- BiIn₂Se₃ [Immm, orthorhombic]: Meep, on r2SCAN+rVV10 WGP extinction ratio at 193 nm 10.1 dB, WGP transmittance at 193 nm 23 %
- NaSb₂Te₄ [R3̄m, rhombohedral]: Meep, on r2SCAN+rVV10 WGP extinction ratio at 193 nm 4.5 dB, WGP transmittance at 193 nm 17 %
- Ga₁₁La₆NbO₂₈ [C2, monoclinic]: Meep, on r2SCAN with the gap of HSE06 WGP extinction ratio at 193 nm 10.8 dB, WGP transmittance at 193 nm 52 %
- Bi₂O₄Sr [C2/m, monoclinic], gap: own, wavelength: 193, period: 100, width: 30, height: 150: Meep, on r2SCAN+rVV10 WGP extinction ratio at 193 nm 32.2 dB, WGP transmittance at 193 nm 29 %
- α-Mg₂O₇V₂ [P2₁/c, monoclinic]: Meep, on r2SCAN with the gap of HSE06 WGP extinction ratio at 193 nm 33.5 dB, WGP transmittance at 193 nm 30 %
- Ruddlesden–Popper O₇Sr₃V₂: Meep, on r2SCAN+U with the gap of HSE06 WGP extinction ratio at 193 nm 36.4 dB, WGP transmittance at 193 nm 29 %
- O₅Sc₆ [C2/m, monoclinic]: Meep, on r2SCAN WGP extinction ratio at 193 nm 6.3 dB, WGP transmittance at 193 nm 48 %
- MgRh₄Tm₃ [R3̄m, rhombohedral], gap: HSE06, wavelength: 193, period: 100, width: 30, height: 150: Meep, on r2SCAN WGP extinction ratio at 193 nm 20.5 dB, WGP transmittance at 193 nm 29 %
- AsTeSe3 [P21/m]: Meep, on r2SCAN+rVV10 WGP extinction ratio at 193 nm 8.7 dB, WGP transmittance at 193 nm 21 %
- Mg7Sn4 [Immm]: Meep, on r2SCAN+rVV10 WGP extinction ratio at 193 nm 2.6 dB, WGP transmittance at 193 nm 28 %
- orthorhombic InS [Pnnm], gap: HSE06, wavelength: 193, period: 100, width: 30, height: 150: an index that was given by hand (remark: with an index that was given by hand) WGP extinction ratio at 193 nm 20.3 dB, WGP transmittance at 193 nm 31 %, thin-film refractive index (n) at λ = 193 nm 1.64, k_film(193 nm) 2.28
- rocksalt CoO [Fm3̄m, cubic], gap: G0W0, wavelength: 193, period: 100, width: 30, height: 150: Meep, on r2SCAN with the gap of VASP's G0W0@r2SCAN WGP extinction ratio at 193 nm 10.0 dB, WGP transmittance at 193 nm 26 %